Calculated properties

| crystal | symmetry | theory | remark | result |
|---|---|---|---|---|
| BaCaAg₂P₂ | P-3m1 | DFT (PBEsol) | - | shear modulus (VRH average) 37.43 GPa; modulus of elasticity (Hill average) 94.07 GPa; elastic modulus C11 142.5 GPa; elastic modulus C12 50.22 GPa; elastic modulus C13 37.85 GPa; elastic modulus C33 75.71 GPa |
| WTiNb₂C₄ | Pmm2 | SevenNet-0 (machine-learned potential) | - | shear modulus (VRH average) 125.2 GPa; modulus of elasticity (Hill average) 328.4 GPa; Poisson's ratio (Hill) 0.311; longitudinal sound speed in the polycrystalline material 7.260 km/s; polycrystalline shear wave velocity 3.801 km/s; Debye temperature ΘD from the average sound velocity 566.7 K |
| Ru₅GeSi₄ | P4/mmm | DFT (PBEsol) | - | shear modulus (VRH average) 114.3 GPa; modulus of elasticity (Hill average) 300.5 GPa; elastic modulus C11 516.1 GPa; elastic modulus C12 148.8 GPa; elastic modulus C13 150.7 GPa; elastic modulus C33 501.4 GPa |
| LaYW₂N₆ | Amm2 | PET-OMAD-S+D3(BJ) (machine-learned potential) | - | shear modulus (VRH average) 57.91 GPa; modulus of elasticity (Hill average) 153.4 GPa; highest Γ-point phonon frequency of the simulation cell 942.1 cm-1; Poisson's ratio (Hill) 0.324; longitudinal sound speed in the polycrystalline material 5.245 km/s; polycrystalline shear wave velocity 2.675 km/s |
| PdGa | P2₁3 | DFT (PBEsol) | - | shear modulus (VRH average) 62.09 GPa; modulus of elasticity (Hill average) 164.6 GPa; elastic modulus C11 238.2 GPa; elastic modulus C12 116.3 GPa; elastic modulus C44 62.83 GPa; Poisson's ratio (Hill) 0.325 |
| SnGeSSe | R3m | DFT (PBEsol) | doubtful: it relaxed to a cell whose proportions differ from the given one's by over 8% | shear modulus (VRH average) 30.59 GPa; modulus of elasticity (Hill average) 76.11 GPa; elastic modulus C11 104.6 GPa; elastic modulus C12 25.52 GPa; elastic modulus C13 34.48 GPa; elastic modulus C33 59.66 GPa |
| SrMgTl₂Cl₆ | R-3 | MACE-MPA-0 (machine-learned potential) | - | shear modulus (VRH average) 8.86 GPa; modulus of elasticity (Hill average) 23.47 GPa; elastic modulus C11 35.27 GPa; elastic modulus C12 18.53 GPa; elastic modulus C13 15.65 GPa; elastic modulus C33 31.58 GPa |
| VAl₂W₃ | P4/mmm | MACE-MPA-0 (machine-learned potential) | - | shear modulus (VRH average) 63.78 GPa; modulus of elasticity (Hill average) 174.8 GPa; elastic modulus C11 251.1 GPa; elastic modulus C12 207.6 GPa; elastic modulus C13 187.1 GPa; elastic modulus C33 369.7 GPa |
| Ca₂TlInBr₅Cl | P1 | MACE-MPA-0 (machine-learned potential) | - | shear modulus (VRH average) 7.53 GPa; modulus of elasticity (Hill average) 19.89 GPa; Poisson's ratio (Hill) 0.320; longitudinal sound speed in the polycrystalline material 2.695 km/s; polycrystalline shear wave velocity 1.387 km/s; Debye temperature ΘD from the average sound velocity 140.8 K |
| GdMnCo₄ | F-43m | SevenNet-0 (machine-learned potential) | not the ground state | shear modulus (VRH average) 30.40 GPa; modulus of elasticity (Hill average) 83.93 GPa; elastic modulus C11 145.0 GPa; elastic modulus C12 103.0 GPa; elastic modulus C44 38.91 GPa; Poisson's ratio (Hill) 0.380 |
| ZrTi3Ag4 | P4mm | PET-MAD-S 1.6 (machine-learned potential) | - | shear modulus (VRH average) 46.71 GPa; modulus of elasticity (Hill average) 123.9 GPa; elastic modulus C11 210.5 GPa; elastic modulus C12 60.44 GPa; elastic modulus C13 101.4 GPa; elastic modulus C33 132.8 GPa |
| RbBaSb | P4/nmm | PET-OMat-S+D3(BJ) (machine-learned potential) | - | shear modulus (VRH average) 6.62 GPa; modulus of elasticity (Hill average) 17.45 GPa; elastic modulus C11 24.64 GPa; elastic modulus C12 14.98 GPa; elastic modulus C13 9.00 GPa; elastic modulus C33 28.52 GPa |
| Sr₃ZnO | Pm-3m | MACE-MPA-0 (machine-learned potential) | - | shear modulus (VRH average) 22.96 GPa; modulus of elasticity (Hill average) 55.26 GPa; elastic modulus C11 53.71 GPa; elastic modulus C12 19.68 GPa; elastic modulus C44 28.07 GPa; Poisson's ratio (Hill) 0.203 |
| LiHfRhGe | F-43m | PET-OMAD-S (machine-learned potential) | - | shear modulus (VRH average) 56.06 GPa; modulus of elasticity (Hill average) 148.9 GPa; elastic modulus C11 182.0 GPa; elastic modulus C12 125.0 GPa; elastic modulus C44 87.94 GPa; Poisson's ratio (Hill) 0.328 |
| BeHg₃TeS₃ | R3m | PET-OMat-S (machine-learned potential) | - | shear modulus (VRH average) 18.07 GPa; modulus of elasticity (Hill average) 47.55 GPa; highest Γ-point phonon frequency of the simulation cell 501.4 cm-1; formation energy referenced to the P-43m phases of BeHg₃Te₄ and BeHg₃S₄ 14.19 meV per atom; Poisson's ratio (Hill) 0.316; longitudinal sound speed in the polycrystalline material 3.150 km/s |
| MoP₂ | Fd-3m | PET-MAD-S 1.6 (machine-learned potential) | - | shear modulus (VRH average) 2.66 GPa; modulus of elasticity (Hill average) 7.83 GPa; elastic modulus C11 48.78 GPa; elastic modulus C12 44.62 GPa; elastic modulus C44 3.14 GPa; Poisson's ratio (Hill) 0.472 |